Calculated properties

We ran transition-state theory on optB88-vdW//r2SCAN+rVV10 (no better than guessing on published processes) on the initial uptake of (cyclopentadienyl)trimethoxohafnium with no inhibitor on clean Cu(111) vs. amorphous Al2O3 with 7.2 OH/nm² (precursor partial pressure 10 Pa) (remark: r2SCAN+rVV10 missed its lab check on sticking probabilities; first steps on ideal surfaces, not a film's selectivity; one patch of a glass that a learned potential made; the limits are for a further step that takes 1 s or no time; the slab has a lower form; this approach missed its lab check on selectivity) and found that its minimum log10 ratio of the uptake rate on Cu(111) to that on Al2O3 at 150 °C is -6.0, its minimum log10 ratio of the uptake rate on Cu(111) to that on Al2O3 at 250 °C is -8.6, its minimum log10 ratio of the uptake rate on Cu(111) to that on Al2O3 at 350 °C is -10.5, its upper bound of log_10(r_Cu(111)/r_Al2O3), r = uptake rate, at 150 °C is -4.4, its upper bound of log_10(r_Cu(111)/r_Al2O3), r = uptake rate, at 250 °C is -5.1 and its upper bound of log_10(r_Cu(111)/r_Al2O3), r = uptake rate, at 350 °C is -5.5.